We ran PBEsol+SOC on KLaPo2 [P63/mmc] and found that its hole mass (harmonic mean over directions) is 0.347 m_e.

We ran HSE06 hybrid DFT on Bi2GeRb4Sb2Sn3 [Cm] and found that its hole mass (harmonic mean over directions) is 0.258 m_e and its energy of mixing from Rb2Sn2SbBi and Rb2Ge2SbBi in the P3m1 structure is 8.890 meV/atom.

When BC4LiP4 [P-43m] is calculated with r2SCAN meta-GGA, the hole mass (harmonic mean over directions) is 3.003 m_e.

We ran r2SCAN meta-GGA on Cs2RbSbF6 [R3] (remark: doubtful: two programs disagree under PBEsol) and found that its hole mass (harmonic mean over directions) is 5.957 m_e.

When AlAsIn2P2 [Cm] is calculated with AK13, the hole mass (harmonic mean over directions) is 0.322 m_e.

We ran r2SCAN+SOC on CsCuC2 [P4/mmm] (remark: doubtful) and found that its hole mass (harmonic mean over directions) is 0.941 m_e.

When Sc2Se2Te [Immm] is calculated with WC, the hole mass (harmonic mean over directions) is 0.229 m_e.

When AsS3Sn [R-3] is calculated with optB88-vdW, the hole mass (harmonic mean over directions) is 0.713 m_e, the shear modulus (Hill average) is 7.61 GPa, the Young's modulus (Hill average) is 20.78 GPa, the elastic constant C11 is 46.04 GPa, the elastic constant C12 is 32.28 GPa and the elastic constant C13 is 15.68 GPa.

We ran DFT (PBEsol) on TaIrSi [F-43m] (remark: doubtful) and found that its hole mass (harmonic mean over directions) is 0.690 m_e.

We ran r2SCAN+SOC on As4SiSnZn2 [I-42m] and found that its hole mass (harmonic mean over directions) is 0.086 m_e.

When Al2As2Ga2PSb [P2] is calculated with r2SCAN meta-GGA, the hole mass (harmonic mean over directions) is 0.193 m_e, the highest zone-centre vibration of the computed cell is 391.6 cm⁻¹ and the energy of mixing from Ga2Al2As3Sb and Ga2Al2P3Sb in the Cmm2 structure is 2.764 meV/atom.

We ran DFT-LDA on AlGaS3 [R32] and found that its hole mass (harmonic mean over directions) is 0.580 m_e.

When Bi4CaO8Sr [Cm] is calculated with EV93 (remark: doubtful), the hole mass (harmonic mean over directions) is 2.036 m_e.

When LaNbO6Sr2 [I4/m] is calculated with DFT (PBEsol) (remark: doubtful), the hole mass (harmonic mean over directions) is 2.247 m_e.

We ran DFT (PBEsol) on BrClF8Li2 [P-4] (remark: doubtful) and found that its hole mass (harmonic mean over directions) is 7.393 m_e.

We ran MS-PBEl on zinc hexafluorotitanate [Fm-3m] (remark: doubtful) and found that its hole mass (harmonic mean over directions) is 1.238 m_e.